Simulation summary

the aqueous oxidation of the Si-B bond of SiH2(OH)-BH3⁻ (a cluster model of boron-doped silicon) by peracetic acid (+3 explicit H2O, 1 M etchant, 1-step oxidation) was studied in LC-ωPBE-D3(BJ)/SMD//B3LYP-D4 (remark: this method missed its lab check; the change with temperature is unreliable), where its log10 of the per-bond transition state theory rate in s⁻¹ at 80 °C in 1 M etchant equals -7.9. Within r2SCAN-D4//ωB97X-D3(BJ), the gas-phase ion-pair formation e⁻ + La(iPr-fmd)2 → La(iPr-fmd)⁺ (rearranged) + iPr-fmd⁻ + e⁻ (iPr-fmd: N,N'-diisopropylformamidinato) (remark: not checked against measurements) is found to have a 0 K thermochemical threshold energy of 7.11 eV. the gas-phase reaction Al(CH3CH(CH3)O)(CH3)2 + Si(OCH3)(OSiH3)3 → Al(CH3O)(CH3)2 + Si(OSiH3)3(OCH(CH3)2) (second reactant: a molecular model of a methoxy group; surface modeled: silica) was studied in ωB97X-D3(BJ) (remark: the pair has a much lower bound form, so the molecule may stay on the site instead), where its ΔrS(298 K, 1 bar) equals -22.1 J/(mol K) and its zero-point energy correction to the reaction enthalpy equals 0.7 kJ mol⁻¹. Sb_Ru at the (111) intrinsic stacking fault in Ru [Fm3̄m, #225] was studied in RPBE on rescaled r2SCAN geometries (VASP) (remark: not checked against measurements; the reference site may not be converged), where its segregation energy at the site closest to the fault plane (negative = bound) equals 0.738 eV and its minimum segregation energy among sites near the fault, negative if attractive equals -0.049 eV. XeF₂-adsorbed hydroxylated bixbyite Y₂O₃ (111) surface, 3.1 bridging OH groups/nm² (coverage 0.52 × 10¹⁴ cm⁻², molecular state) was studied in r2SCAN+rVV10 (remark: at best metastable, as a reacted form is lower in r2SCAN+rVV10), where its deformation energy of the substrate equals 0.09 eV, its adsorbate distortion energy equals 0.06 eV, its adsorbate-slab interaction energy, excluding deformation energies equals -0.85 eV, its dispersion component of the adsorption energy from the nonlocal correlation functional equals -0.26 eV, its ΔZPE of adsorption equals 0.01 eV and its largest harmonic wavenumber of the adsorbed species equals 517 cm⁻¹. An O atom (bonded to 2 In and 2 Ga; 3.59 Å from the defect) at interstitial H (charge -1; as a hydroxyl; nearest metals Ga at 2.5 Å, In at 2.6 Å, Zn at 2.8 Å, Zn at 2.9 Å and In at 3.1 Å) in amorphous InGaZnO₄ was studied in r²SCAN (remark: such values missed their lab check; a learned potential made the glass; it may ionize in a larger cell; metals trap two of the electrons, and in HSE06 such forms are almost never as stable as charge +1), where its ¹⁷O quadrupolar coupling constant C_Q equals 2.52 MHz and its asymmetry ηQ of the quadrupole coupling tensor equals 0.69. Inᵢ diffusion in ordered Hf₀.₅Zr₀.₅O₂ [Pc, #7] (an ordered alloy, path: the lowest for long-range travel along one line, charge +3) was studied in r²SCAN (remark: depends on the cell's size; a rival form or path lies close; not checked against measurements), where its migration volume (positive if pressure raises the barrier) equals -0.1 Å^3, its biaxial strain sensitivity of the activation energy for migration, (001) plane, tension positive equals 3 meV/% and its strain derivative of the migration barrier for uniaxial stress along [100] (tensile strain positive) equals -8 meV/%. W [Im3̄m, #229] (under (110)[11̄0] shear, all other stress components relaxed) was studied in r²SCAN, where its Cauchy shear stress at 1.4% shear strain equals 2.56 GPa, its Cauchy shear stress at 3.5% shear strain equals 6.27 GPa, its Cauchy shear stress at 7% shear strain equals 11.8 GPa, its Cauchy shear stress at 10.5% shear strain equals 16.8 GPa, its Cauchy shear stress at 14% shear strain equals 20.1 GPa and its Cauchy shear stress at 15.8% shear strain equals 20.6 GPa. Within rev-vdW-DF2, the band of the Mo-N stretch of N bonded to Mo and Si (mixed with the twist of NH2 bonded to two Si; one mode per cell) at the reacting site after the step N-H* + MoCl5 → N-MoCl4* + HCl on NH₂/NH-terminated β-Si₃N₄(0001) (6.0 NH₂ nm⁻², 6.0 NH nm⁻²) (in-plane cell area of 1.5 nm²) (remark: not checked against measurements; the product may have lower forms) is found to have an IR band intensity per simulation cell (electric field along the surface normal) of 170 km/mol. Hf-site Ca (CaHf) in t-HfO₂ was studied in DD-RSH-CAM, where its ε(0/−2) − Ev equals 2.05 eV and its Ec − ε(0/−2) equals 5.27 eV. An O atom (bonded to 1 Ga and 2 Zn; 3.99 Å from the defect) at interstitial H (charge -1; as a hydroxyl; nearest metals Ga at 2.5 Å, Ga at 2.5 Å, Zn at 2.5 Å, Zn at 2.6 Å and Zn at 2.8 Å) in amorphous ternary oxide containing gallium and zinc in a mole ratio of 1 to 1 was studied in r²SCAN (remark: not checked against measurements; a learned potential made the glass; metals trap two of the electrons, and in HSE06 such forms are almost never as stable as charge +1; without the cell's charged background, about 0.2 eV higher per unit of positive charge; with the core hole its sign may differ), where its O 1s binding energy shift in the initial-state approximation, relative to the O mean in the pristine film equals -0.67 eV and its change in the atom's initial-state O 1s binding energy on introducing the defect equals -0.42 eV. Within optB88-vdW//PBE0-D3(BJ), the gas-phase reaction SiI2(CH3)2 → SiI2CH3 + CH3 (remark: not checked against measurements) is found to have a 298 K enthalpy of reaction of 341.7 kJ mol⁻¹. Within PBEsol ΔSCF on r2SCAN+rVV10 geometries, a C atom (bonded to 3 H and O) of intact adsorbed SiMe3(OMe) on pristine molybdenum (110) substrate (surface concentration Γ = 0.89 nm⁻²) (remark: not checked against measurements) is found to have a core-level C 1s binding-energy shift (relative to C bonded to 3 H and O in gaseous SiMe3(OMe), after adding the adsorbate-free surface's work function) of -0.94 eV. F⁺ fragment ion production via e⁻ + C₆F₁₂O → CF₃CFC(O)CF(CF₃)₂ + F⁺ + 2e⁻ in the gas phase (parent molecule: perfluoro(2-methyl-3-pentanone)) was studied in r2SCAN-D4//ωB97X-D3(BJ), where its 0 K thermochemical threshold energy equals 21.84 eV. A C–H defect pair (Cᵢ–Hᵢ) in 4H-SiC [P6₃mc, #186] (4H polytype, charge +1, on the C site with 4 Si at 1.88 to 1.90 Å, atom: Si with 4 C at 1.83 to 1.87 Å, 1.9 Å from the defect) was studied in PBEsol ΔSCF on r2SCAN geometries (remark: such values missed their lab check; the frozen core may make Si's shifts 10 to 20% too large), where its Si 2p core-level shift relative to the same site in the perfect crystal equals 0.58 eV and its ΔEB(Si 2p) relative to the perfect-crystal Si site average equals 0.56 eV. Within r²SCAN, CoSi₂ [Fm3̄m, #225] (fluorite-type structure, under a constant hydrostatic pressure of 4 GPa, in shear on (001) along [110], other stresses relaxed, stress and strain counted from the hydrostatic state) (remark: the structure may change to another form before the highest stress; past the first instability in r2SCAN) is found to have a bond length d of the most stretched Si–Si pair at a shear strain of 14.9% of 2.864 Å, a bond length d of the most stretched Si–Si pair at a shear strain of 15.8% of 2.881 Å, a bond length d of the most stretched Si–Si pair at a shear strain of 16.6% of 2.896 Å, a bond length d of the most stretched Si–Si pair at a shear strain of 17.5% of 2.906 Å, a bond length d of the most stretched Si–Si pair at a shear strain of 21% of 2.938 Å and a bond length d of the most stretched Si–Si pair at a shear strain of 24.5% of 2.966 Å. the reactant complex of the gas-phase ligand exchange RhCl(PF3)2 + Si2H6 → RhH(PF3)2 + SiH3SiH2Cl (singlet) was studied in PBE0-D3(BJ)//ωB97X-D3(BJ) (remark: not checked against measurements), where its relative enthalpy ΔH at 298 K (isolated reactants taken as zero) equals -100.1 kJ mol⁻¹. A Ga atom (with a share of the trapped electrons; neighbours O at 1.88, 1.92 and 2.00 Å; nearest metal In at 2.82 Å; 1.39 Å from the defect) at an O vacancy (charge 0; the missing O was bonded to 1 In, 1 Ga and 1 Zn; nearest metals Ga at 1.4 Å, In at 1.8 Å, Zn at 2.5 Å, In at 3.5 Å and In at 3.5 Å) in amorphous phase of In-Ga-Zn-O with 1:1:4 cation stoichiometry was studied in HSE06 on r2SCAN geometries (remark: such values missed their lab check; a learned potential made the glass), where its NQCC C_Q for Ga-71 equals 22.0 MHz and its asymmetry ηQ of the quadrupole coupling tensor equals 0.41. the gas-phase reaction Si2H6 + H2O → SiH2(SiH3)(OH) + H2 was studied in r2SCAN-D4//PBE0-D3(BJ) (remark: not checked against measurements; the barrier from the reactants' complex may be much higher), where its one-step barrier height in enthalpy at 298 K with respect to the free reactants equals 134.9 kJ mol⁻¹. the gas-phase reaction Ge(NMe2)4 → GeH(NMe2)3 + MeN=CH2 was studied in r2SCAN-D4//PBE0-D3(BJ) (remark: not checked against measurements), where its molar enthalpy of reaction, Δ_rH_m, at 298 K equals 113.7 kJ mol⁻¹. a parallel bilayer of GaS on H-MoTe2 midway between AbA BccB and AbA CaaC stacking (site order bottom to top, uppercase = anion, coherently strained layers) was studied in r2SCAN+rVV10 (remark: not checked against measurements), where its energy relative to AbA BccB stacking equals 18.76 meV per unit cell, its vertical distance between the nearest atomic planes of adjacent layers equals 3.529 Å and its electrostatic potential difference (vacuum above minus vacuum below) equals 32.6 mV. Within r2SCAN on r2SCAN+rVV10 geometries, reacted HF (split into F (on Zr) and H (on O)) on hydroxylated monoclinic ZrO₂(1̄11) surface (4.5 bridging OH/nm²) (surface concentration Γ = 0.75 nm⁻²) (remark: other products may be lower) is found to have a vacuum-level shift upon adsorption (vs. the adsorbate-free surface) of 0.09 eV. Within PBEsol on rescaled r2SCAN geometries (VASP), Pd on Sc's site at the coherent twin boundary on (111) in Al3Sc [Pm-3m] (a mirror twin) (remark: not checked against measurements; the reference site may not be converged; a lower structure may be missing) is found to have a segregation energy at the site closest to the fault plane (negative = bound) of -0.062 eV and a minimum segregation energy among sites near the fault, negative if attractive of -0.235 eV. Within HSE06 (partly with r2SCAN force constants) + T-matrix and Boltzmann transport, Ni at a substitutional site (NiC) in C [Fd3̄m, #227] (defect conc. 1E20/cm3, q = -1, 3 unpaired e⁻, excl. free-carrier scattering) (remark: the same calculation in r2SCAN missed its lab check on dopants that give free carriers; leaves out scattering by the defect's spin or reorientation; from a small supercell, whose images affect the defect strongly) is found to have a thermal conductivity (lattice part, 200 K) of 1130 W/m·K, a thermal conductivity (lattice part, 400 K) of 569 W/m·K and a thermal conductivity (lattice part, 600 K) of 483 W/m·K.